Computed values

When the (100) surface of HfSnO4 (Cmmm) (13.4 Å film) is calculated with DFT-LDA, the surface energy σ is 1.22 J m⁻².

We ran r2SCAN meta-GGA on GaAl3SbAs3 (Pm) and found that its electron effective mass is 0.12 m_0.

When a monoclinic titanium monoxide(010) slab (4.1 Å thick layer) is calculated with DFT-LDA, the surface energy σ is 1.46 J m⁻².

We ran BLYP on a slab cut parallel to the (100) plane of gallium aluminum oxide GaAlO3 (~12 Å thick, indexed on the ordered crystal's axes) and found that its calculated electronic band gap is 3.00 eV.

We ran SevenNet-0+D3(BJ) (machine-learned potential) on the scandium indium aluminum nitride ScInAlN3 (P3m1) and found that its C44 is 89.20 GPa, its Poisson's ratio (Hill) is 0.303, its polycrystalline longitudinal sound velocity is 7.176 km s⁻¹, its polycrystalline shear wave velocity is 3.813 km s⁻¹ and its elastic Debye temperature θ_D is 574.3 K.

When a neutral Zr-on-Si antisite (Zr_Si) in HfZrSi2O8 (C2/m) (36 atoms/cell) is calculated with HSE06@PBE, the calculated max. energy gap near E_F is 4.799 eV and the calculated E_LUMO − E_HOMO is 4.799 eV.

We ran HSEsol on a freestanding sheet of molybdenum diselenide and found that its calculated electronic band gap is 2.08 eV.

We ran r2SCAN meta-GGA on Ru substituting for Mo in a sheet of WMoO4 (1 in 6) and found that its ionisation energy is 6.47 eV.

When the (10-10) surface of Zr2CAl MAX phase (P63/mmc) (11.4 Å film) is calculated with r2SCAN meta-GGA, the calculated electronic band gap is 0.00 eV.

When a γ′-Cu3Al(001) slab (9.0 Å thick layer) is calculated with DFT (PBE), the vacuum work function is 4.51 eV.

We ran DFT-LDA on the hafnium zirconium nitride HfZrN2 (P4/mmm) (remark: doubtful: it includes the strain energy of another functional's geometry) and found that its ΔH_mix relative to ZrN (Fm-3m) and HfN (Fm-3m) is 3.121 meV/atom.

When a freestanding sheet of In2AlGaSe2Te2 is calculated with PW91 (remark: doubtful: it includes the strain energy of another functional's geometry), the E_mix (reference: InGaSeTe and InAlSeTe sheets of the same type) is -4.214 meV/atom.

We ran DFT (PBEsol) on a neutral Cl vacancy (site 1 of 2) in Na3Li3Cl4I2 (P2/m) (24-atom cell) and found that its calculated max. energy gap near E_F is 1.491 eV and its calculated E_LUMO − E_HOMO is 0.058 eV.

We ran vdW-DF-cx on a neutral Pb vacancy (site 1 of 2) in PbI2 (P63mc) (36-atom cell) and found that its total spin moment per cell is 0.085 μB and its maximum local spin moment is 0.007 μB.

We ran DFT (PBEsol) on the neutral Ge vacancy (V_Ge) in zirconium germanate (I41/a) (24-atom cell, μ_i = μ_i(pure element)) (remark: doubtful) and found that its E_form is 11.27 eV.

When Nb3CN2 (P-6m2) is calculated with DFT (PBE), the lowest optical-branch frequency at the BZ center (negative for an imaginary mode) is 153.5 cm⁻¹.

We ran PBE+D3(BJ) on HfSSe (P2/m) and found that its average interlayer spacing is 5.955 angstrom.

We ran DFT (PBEsol) on a Mg substitutional on In (Mg_In) in Tl-In-Bi compound TlInBi2 (Pmma) (12.5% Mg doping) and found that its D(E) averaged from about 0.4 eV below to about 0.4 eV above E_F is 0.490 states/eV per atom.

We ran PBEsol+D3 on a Sn2F3I(110) slab (Cmcm) (4.1 Å thick layer) and found that its EA is 2.79 eV.

We ran r²SCAN+D3(BJ) on a S substitutional on F (S_F) (next to 3 F, 1 Lu, 3 O and 3 Y) in LuYO2F2 (R3m) (1/8 substitution) and found that its total spin moment per cell is 1 μB and its maximum local spin moment is 0.381 μB.

We ran r2SCAN meta-GGA on the neutral Mg vacancy (V_Mg) (site 2 of 3) in magnesium cadmium zinc oxide Mg3CdZn4O8 (Pm) (32-atom cell, μ_i = μ_i(pure element)) (remark: doubtful: it includes the strain energy of another functional's geometry) and found that its E_form is 8.73 eV.

When the neutral Se vacancy (V_Se) in Zn2SeS (P-4m2) (32-atom cell, μ_i = μ_i(pure element)) is calculated with r2SCAN meta-GGA, the E_form is 3.82 eV.

We ran DFT (PBEsol) on the (11-20) surface of PbGeCSi (P3m1) (3.8 Å film) and found that its surface energy σ is 0.75 J m⁻².

When the K-Ba-Sr-Ca compound K2Ba3SrCa2 (R3m) is calculated with PET-OMAD-S (machine-learned potential), the Hill-averaged shear modulus G_H is 2.55 GPa, the VRH-averaged elastic modulus E is 7.08 GPa, the C11 is 15.31 GPa, the C12 is 8.15 GPa, the C13 is 7.86 GPa and the C33 is 16.03 GPa.

When a (110) slab of tungsten molybdenum nitride WMoN (Imma) (7.4 Å thick layer) is calculated with DFT (PBEsol), the vacuum work function is 4.39 eV.

When an Ag substitutional on Pt (Ag_Pt) in Fe-Pt-Ni compound FePt2Ni3 (P4/mmm) (25% Ag doping) is calculated with DFT (PBEsol), the lattice constant a is 2.646 angstrom, the c is 10.56 angstrom, the average nearest-neighbor distance at the 12-coordinate dopant site is 2.646 angstrom and the change in average atomic volume is 0.679 %.

When a Zr substitutional on Nb (Zr_Nb) in niobium chromium phosphide NbCrP (Pnma) (25% Zr doping) is calculated with r2SCAN meta-GGA (remark: doubtful: the cell's symmetry or starting geometry may have kept it from a lower structure), the D(E) averaged from about 0.4 eV below to about 0.4 eV above E_F is 0.530 states/eV per atom, the spin polarization around the Fermi energy is 17.62 %, the total spin moment per cell is 7.367 μB and the maximum local spin moment is 2.040 μB.

We ran vdW-DF-cx on a (11-20) slab of Pd-Ni compound PdNi2 (P-3m1) (6.6 Å thick layer) and found that its net spin moment is 0.58 μ_B/atom.

We ran DFT (PBEsol) on spinel Y2CdSe4 and found that its volume per atom is 27.9 Å³/atom.

We ran PBE+D3(BJ) on a (11-20) slab of Au-Ag-Sn compound Au2AgSn (P-6m2) (8.3 Å thick layer) and found that its D(E) averaged from about 0.2 eV below to about 0.2 eV above E_F is 0.317 states/eV per atom.

We ran PBE+D3(BJ) on ReWS3Se (P3m1) and found that its net spin moment is 0.08 μ_B/atom.

When a BaCdSbF(100) slab (P4/nmm) (9.1 Å thick layer) is calculated with HSE06@PBE, the calculated minimum direct band gap is 1.297 eV.